Simulation summary

Task: estimate the HSE06+D3 result for Sb2S2Se in R-3m, No. 166 (at 3 GPa).
Answer: lattice constant a 3.862 Å, lattice constant c 27.21 Å, density 5.479 g/cm³, mean distance to the nearest neighbour 2.690 Å, shortest distance from S to its first shell of neighbours 2.632 Å and longest distance from S to its first shell of neighbours 2.632 Å

Task: estimate the r2SCAN result for Ba2La2Ag2SeS5 in Cm.
Answer: lattice constant a 18.13 Å, lattice constant b 4.244 Å, lattice constant c 8.746 Å, density 5.125 g/cm³, mean distance to the nearest neighbour 2.838 Å and β of the conventional cell 104.0 °

Task: estimate the PET-OMat-S (machine-learned potential) result for LaHfC in Pmmn.
Answer: lowest optical phonon at the zone centre (negative if imaginary) 82.52 cm⁻¹

Task: estimate the LAK result for Cs2TeCl4I2 in I4/m, No. 87.
Answer: hole mass (harmonic mean over directions) 1.901 m_e

Q: What does r2SCAN give for Ca3Sc2O6 in I4/mmm (at 6 GPa)?
A: The lattice constant a is 3.932 Å, the lattice constant c is 18.62 Å, the density is 3.532 g/cm³, the mean distance to the nearest neighbour is 2.045 Å and the mean distance from the Sc site to its 5 nearest neighbours is 1.988 Å.

Q: What does PBEsol give for Zn2BeHg2MgS6 in Cm, No. 8?
A: The longitudinal speed of sound in a polycrystal is 4.497 km/s, the transverse speed of sound in a polycrystal is 2.243 km/s and the elastic Debye temperature is 273.4 K.

Measurements on unstrained Ta2Si (I4/mcm) find a density of 13.54 g/cm³ (X-ray). Measurements on unstrained Ta2Si (tetragonal, I4/mcm) find a = 6.157 Å.
Task: estimate the r2SCAN result for Ta2Si (ditantalum silicide) in I4/mcm, No. 140 (+1.2% equibiaxial strain in (110)).
Answer: lattice constant a 6.183 Å, lattice constant c 5.104 Å, density 13.28 g/cm³, mean distance to the nearest neighbour 2.612 Å, shortest distance from Ta to its first shell of neighbours 2.627 Å and longest distance from Ta to its first shell of neighbours 3.302 Å

Task: estimate the PET-MAD-S 1.6 (machine-learned potential) result for Rb3OI in Pm-3m, No. 221 (remark: without LO-TO splitting).
Answer: top optical phonon 181 cm⁻¹

Task: estimate the r2SCAN result for ZnSn2PbS4 in Cm, No. 8 (+1.5% equibiaxial strain in (100)).
Answer: static permittivity 22.4

Q: What does PET-MAD-S 1.6 (machine-learned potential) give for MoNAs in Cmc2_1, No. 36 (remark: without LO-TO splitting)?
A: The top optical phonon is 620 cm⁻¹.

Task: estimate the r2SCAN result for ZnMgS2 in Pna2_1, No. 33 (+1% equibiaxial strain in (001)).
Answer: lattice constant a 6.843 Å, lattice constant b 7.920 Å, lattice constant c 6.312 Å, density 2.986 g/cm³, mean distance to the nearest neighbour 2.375 Å and shortest distance from Mg to its first shell of neighbours 2.450 Å

Task: estimate the OFR2 result for Mo5Ta in P-3m1, No. 164.
Answer: density of states within about 0.2 eV of the Fermi level 0.528 states/eV per atom

Q: What does AM05 give for Pd5MgAs in P4/mmm, No. 123 (remark: without LO-TO splitting)?
A: The top optical phonon is 272 cm⁻¹.

Q: What does HSE06 give for GaCu2La in R-3m, No. 166?
A: The energy of formation is -0.38 eV per atom.

Q: What does HSE06 give for Ga2Co2LaB in P4/mmm, No. 123?
A: The volume is 15.3 Å³ per atom.

Task: estimate the PBEsol result for Sc4GaN5 in I-4, No. 82.
Answer: elastic constant C33 182.1 GPa, elastic constant C44 70.49 GPa, highest zone-centre vibration of the computed cell 599.9 cm⁻¹, Poisson's ratio (Hill average) 0.365, longitudinal speed of sound in a polycrystal 7.406 km/s and transverse speed of sound in a polycrystal 3.411 km/s

Task: estimate the rMS-RPBEl result for Pt4HfSe9Te in P3m1, No. 156.
Answer: density of states within about 0.4 eV of the Fermi level 0.225 states/eV per atom

Q: What does MACE-MPA-0+D3(BJ) (machine-learned potential) give for Ca2SrTeO6 in R-3, No. 148?
A: The elastic constant C44 is 53.30 GPa, the Poisson's ratio (Hill average) is 0.275, the longitudinal speed of sound in a polycrystal is 6.324 km/s, the transverse speed of sound in a polycrystal is 3.524 km/s and the elastic Debye temperature is 480.5 K.

Q: What does PET-MAD-S 1.6 (machine-learned potential) give for Mo3Nb in P4_2/mmc, No. 131?
A: The lowest optical phonon at the zone centre (negative if imaginary) is 127.1 cm⁻¹.

Q: What does PBEsol+D3(BJ)+SOC give for wurtzite magnesium selenide in P6_3mc, No. 186 (-3% equibiaxial strain in (10-10))?
A: The energy relative to the unstrained cell is 8.169 meV/atom and the mean in-plane stress, positive in tension is -1.663 GPa.

Q: What does SevenNet-0+D3(BJ) (machine-learned potential) give for NbZr2LuO8 in I-4, No. 82 (remark: without LO-TO splitting)?
A: The top optical phonon is 752 cm⁻¹.

Task: estimate the PBEsol result for Ta2Sr3O8 in R-3m, No. 166.
Answer: energy of formation -3.00 eV per atom

Task: estimate the PBEsol result for Cu2CaGeSe4 in I-42m.
Answer: bulk modulus 55 GPa

Q: What does HSE06 give for Ga5AlSb4As2 in P3m1?
A: The volume is 27.4 Å³ per atom.

Task: estimate the SOGGA result for AlCuMg2Se4 in I-42m, No. 121 (-1.5% equibiaxial strain in (100)).
Answer: volume 23.2 Å³ per atom

Task: estimate the PET-OMAD-S (machine-learned potential) result for LuScZnIn in I4/mmm.
Answer: transverse speed of sound in a polycrystal 1.921 km/s and elastic Debye temperature 232.1 K

Task: estimate the PBEsol result for NiSiP in F-43m, No. 216 (in the unit cell of NiAlP).
Answer: net moment 0.00 μB per atom

Q: What does DD-r2SCANH give for MgV2O6 in C2/m (at 4 GPa)?
A: The theoretical band gap is 4.28 eV.

Q: What does r2SCAN0+SOC give for Zn4Mg3S5Se2 in R3m, No. 160?
A: The theoretical smallest direct gap is 3.889 eV.

Q: What does PBEsol give for SnNi2MnN in P4/mmm, No. 123 (remark: doubtful: the cell and its end members may not have kept one structure)?
A: The energy of mixing from Mn3SnN and Ni3SnN in the Pm-3m structure is -34.20 meV/atom.

Task: estimate the PBEsol result for CsOsF6 in R-3m.
Answer: volume 18.8 Å³ per atom

Task: estimate the optB86b-vdW result for Y3AuNiCuAl3 in P-6.
Answer: volume 19.2 Å³ per atom